{"compound": "Ge2V(11-20) slab", "space_group": "P6_222", "system": "thickness t = 8.7 Å", "method": "r2SCAN+D3(BJ)-ATM", "WF [eV]": 4.32}
{"compound": "VCo5", "space_group": "Cmmm", "system": "(100) surface, 8.7 Å film", "method": "DFT-LDA", "remark": "doubtful", "WF [eV]": 4.99}
{"compound": "CaMgLa2", "space_group": "P4mm", "system": "(110) surface, 10.4 Å film", "method": "DFT-LDA", "WF [eV]": 2.96}
{"compound": "Ca4In2O(001) slab", "space_group": "I4_1/amd", "system": "thickness t = 13.7 Å", "method": "DFT (PBEsol)", "WF [eV]": 3.22}
{"compound": "IrSiSr(001) slab", "space_group": "P2_13", "system": "thickness t = 12.9 Å", "method": "HSE06 hybrid DFT", "WF [eV]": 2.87}
{"compound": "Pd5Sn", "space_group": "C2/m", "system": "(010) surface, 8.0 Å film", "method": "HSE12", "WF [eV]": 4.84}
{"compound": "Ag7Pd2(10-10) slab", "space_group": "P-31m", "system": "thickness t = 4.3 Å", "method": "DFT-LDA", "remark": "doubtful", "WF [eV]": 4.54}
{"compound": "TiTa2W2Mo4", "space_group": "C2/m", "system": "(100) surface, 19.2 Å film", "method": "DFT (PBEsol)", "WF [eV]": 4.36}
{"compound": "Cr5V(010) slab", "space_group": "Cmmm", "system": "thickness t = 12.0 Å", "method": "HSE06 hybrid DFT", "WF [eV]": 4.88}
{"compound": "In4PdSr(100) slab", "space_group": "P2_1/m", "system": "thickness t = 8.8 Å", "method": "DFT (PBEsol)", "WF [eV]": 3.43}
{"compound": "NbRu2Zr(110) slab", "space_group": "Fm-3m", "system": "thickness t = 9.0 Å", "method": "TASK", "WF [eV]": 3.95}
{"compound": "In2S2Se", "system": "neutral vacant S site (VS) in a sheet, supercell of 35 atoms", "method": "r2SCAN+SOC", "remark": "doubtful", "WF [eV]": 5.17}
{"compound": "AlCuMg2", "system": "film, in (0001) orientation,, slab thickness of about 13 Å, indexed in the ordered cell, Mg atoms nearest the surface replaced with Ca", "method": "HISS", "WF [eV]": 2.70}
{"compound": "Ag2BaIn4Pd(10-10) slab", "space_group": "R-3m", "system": "thickness t = 6.7 Å", "method": "HSE06 hybrid DFT", "WF [eV]": 3.66}
{"compound": "Pt3GeBi5", "system": "(10-10) film, about 11 Å thick (on the ordered crystal's own axes)", "method": "TASK", "WF [eV]": 4.01}
{"compound": "InMg2N(11-20) slab", "space_group": "P6_3/mmc", "system": "thickness t = 6.4 Å", "method": "r2SCAN meta-GGA", "remark": "doubtful: the cells may differ in a second way, such as a distortion that only some of them made, so their differences needn't come from the stated change", "WF [eV]": 3.63}
{"compound": "In2Sn7(10-11) slab", "space_group": "P-31m", "system": "thickness t = 8.5 Å", "method": "HSE12s+SOC", "WF [eV]": 3.99}
{"compound": "SeTi3(110) slab", "space_group": "I-4", "system": "thickness t = 14.2 Å", "method": "r2SCAN meta-GGA", "WF [eV]": 3.20}
{"compound": "Al3Ge2NiY3(10-10) slab", "space_group": "P-62m", "system": "thickness t = 6.0 Å", "method": "vdW-DF", "WF [eV]": 3.01}
{"compound": "Ca5Ag4Zn", "space_group": "P4/mmm", "system": "(110) surface, 5.2 Å film", "method": "HSE06 hybrid DFT", "WF [eV]": 2.72}
{"compound": "Co2Se3(0001) slab", "space_group": "R-3c", "system": "thickness t = 7.7 Å", "method": "DFT-LDA", "WF [eV]": 5.27}
{"compound": "Al6CuLa2Si4(10-11) slab", "space_group": "R-3m", "system": "thickness t = 3.6 Å", "method": "r2SCAN meta-GGA", "WF [eV]": 4.17}
{"compound": "AuCu2Zn", "system": "film, in (110) orientation,, t_film ≈ 9 Å, surface ∥ parent {101}_tet, Ag replacing the outermost Au", "method": "HSE06 hybrid DFT", "WF [eV]": 4.57}
{"compound": "GeSiZr4(101) slab", "space_group": "P4/mcc", "system": "thickness t = 8.3 Å", "method": "HISS", "WF [eV]": 3.33}
{"compound": "Mo2Nb4W3(10-10) slab", "space_group": "P-3m1", "system": "thickness t = 7.8 Å", "method": "HSE06 hybrid DFT", "WF [eV]": 3.93}
{"compound": "GaIn2Mg6(10-10) slab", "space_group": "P-62m", "system": "thickness t = 6.9 Å", "method": "HSE06 hybrid DFT", "WF [eV]": 3.94}
{"compound": "Nb2Sn3(010) slab", "space_group": "Cmce", "system": "thickness t = 10.1 Å", "method": "DFT (PBEsol)", "WF [eV]": 4.73}
{"compound": "Cu2Pt(001) slab", "space_group": "I4_1/amd", "system": "thickness t = 11.1 Å", "method": "r2SCAN meta-GGA", "WF [eV]": 5.26}
{"compound": "C3PZr4(11-20) slab", "space_group": "R-3m", "system": "thickness t = 5.1 Å", "method": "DFT (PBEsol)", "WF [eV]": 3.68}
{"compound": "La2Ni3Si2(001) slab", "space_group": "C2/m", "system": "thickness t = 11.9 Å", "method": "HISS+SOC", "WF [eV]": 3.62}
{"compound": "Zr2NbIn", "space_group": "P4/mmm", "system": "(110) surface, 5.0 Å film", "method": "HSE12s+SOC", "WF [eV]": 4.18}
{"compound": "PdS2V(11-20) slab", "space_group": "P-6m2", "system": "thickness t = 6.1 Å", "method": "DFT-LDA", "WF [eV]": 4.87}